Simulation summary

compound & symmetry & case & experiment & theory & remark & result \\
\hline
hexagonal LaCu₄Ga₆ & P-6m2, hexagonal & neutral antisite La on the Cu sublattice (8-fold site), 33-atom host supercell & - & r2SCAN & - & near-Fermi-level density of states (DOS, window half-width ≈ 0.4 eV) 0.307 states/eV per atom \\
chalcopyrite CuBSe₂ & - & Pd atom occupying a Cu lattice site, 6.25% Pd substitution & - & DD-RSH-CAM & - & calculated highest occupied to lowest unoccupied eigenvalue gap 1.576 eV; total magnetization of the cell 1 Bohr magnetons; maximum local spin moment 0.578 Bohr magnetons \\
tetragonal KGaPo₂ & I4/mcm, tetragonal & (100) facet, slab thickness = 8.7 Å & - & r2SCAN+D3(BJ)-ATM+SOC & doubtful: it includes the strain energy of another functional's geometry & surface energy per unit area 0.3 J/m2 \\
tetragonal Fe₅Co₂Pt₂Ni & P4mm, tetragonal & (110) facet, slab thickness = 5.7 Å & - & HSE06 & doubtful & near-Fermi-level density of states (DOS, window half-width ≈ 0.2 eV) 0.226 states/eV per atom; near-EF spin polarization 19.58 % \\
cubic caesium potassium antimonide & - & Rb atom occupying a Cs lattice site, substitution level 1/8 & - & PBEsol & - & substitution energy E_sub 0.1 eV \\
SnO2 & Fd-3m & (001) surface, 6.7 Å film & SnO2 (P42/mnm): electron affinity 4.8 eV & LDA & - & EA 5.3 eV \\
CaCuAuSiSe4 & C2 & - & - & SOGGA & - & ΔHf -0.6 eV per atom \\
rhombohedral cadmium metastannate & - & Cu atom occupying a Cd lattice site, substitution level 1/8 & - & PET-OMat-S (machine-learned potential) & - & substitution energy E_sub 2.2 eV \\
trigonal AgAlS₂ (silver thioaluminate) & P3m1, trigonal & Li atom occupying an Ag lattice site, substitution level 1/9 & undoped AgAlS2 (chalcopyrite, I-42d): band gap 3.13 eV & DD-r2SCANH & - & calculated largest energy gap near the Fermi level 3.349 eV; calculated highest occupied to lowest unoccupied eigenvalue gap 3.349 eV \\
orthorhombic W₃Mo₂Ni & Amm2, orthorhombic & - & - & PET-OMat-S (machine-learned potential) & - & lowest zone-centre optic mode frequency (negative when imaginary) 72.66 cm^-1 \\
orthorhombic CaSn₂S₄ & Ama2, orthorhombic & - & - & r2SCAN & - & ΔHf -1.0 eV per atom \\
orthorhombic LuGaO₃ & - & (100) facet, slab thickness = 5.5 Å & - & PBEsol & - & calculated band gap Eg 2.5 eV \\
tetragonal UNCl (uranium nitride chloride) & P4/nmm, tetragonal & - & - & PBEsol & - & maximum local spin moment 1.949 Bohr magnetons \\
YAgW2O8 & C2/m & neutral O vacancy (site 3 of 5), 24-atom cell, from the pure elements & - & PBEsol & - & defect formation energy 4.8 eV \\
orthorhombic MoSi₂ (moly disilicide) & Pnma, orthorhombic & As atom occupying a Si lattice site (10-fold site), substitution level 1/16 & - & vdW-DF2 & - & near-Fermi-level density of states (DOS, window half-width ≈ 0.4 eV) 0.158 states/eV per atom \\
tetragonal PtNi₂Ga & I-4m2, tetragonal & (100) facet, slab thickness = 3.7 Å & - & PBEsol & - & near-Fermi-level density of states (DOS, window half-width ≈ 0.2 eV) 1.259 states/eV per atom \\
hexagonal Ca₃InN₃ & P6₃/m, hexagonal & neutral vacancy on the Ca sublattice, 28-atom host supercell, chemical potentials taken from the elemental phases & - & PBEsol & doubtful: the cell isn't fully relaxed & defect formation energy 4.6 eV \\
monoclinic RhBi₂ & P2₁/c, monoclinic & (001) facet, slab thickness = 9.3 Å & - & mBEEF & doubtful: it includes the strain energy of another functional's geometry & surface energy per unit area 0.7 J/m2 \\
trigonal Ag₃Al₂GaS₆ & P31m, trigonal & - & - & r2SCAN & - & B0 80 GPa \\
orthorhombic SrGeOSe₂ & P2₁2₁2₁, orthorhombic & - & - & PBEsol & without LO-TO splitting & highest-frequency Γ mode without LO–TO splitting 750 cm^-1 \\
Ba3SrSe3Te & Immm & - & - & r2SCAN & - & Debye temperature ΘD from the average sound velocity 213.9 K \\
SrGaSiH & P3m1 & (11-20) surface, 4.2 Å film & - & TASK & - & ionization potential 3.7 eV \\
orthorhombic La₄Y₂SbP₃ & Amm2, orthorhombic & - & - & PBEsol & - & atomic volume 26 Å³/atom \\
Mg3La2YZn6In3 & F222 & - & - & r2SCAN & - & atomic volume 22 Å³/atom \\